First-principles data

At the r²SCAN level, an As dangling-bond centre with one As, one Ga and one In neighbour near the interface of Al2O3 and As-terminated In0.5Ga0.5As(001) (1.4 Å into the In0.5Ga0.5As from interface 2, the lower As-terminated (001) face of In0.5Ga0.5As against Al2O3, total charge 0, reaction: among the atoms of As-H + HCl, a step that breaks As-H, As-H and Ga-As and forms As-As and H-H) (remark: one path at one site in one model; a more direct path may be much lower; not checked against measurements) shows a relative energy of the transition structure (zero: neutral passivated defect alone + gaseous HCl) of 0.94 eV.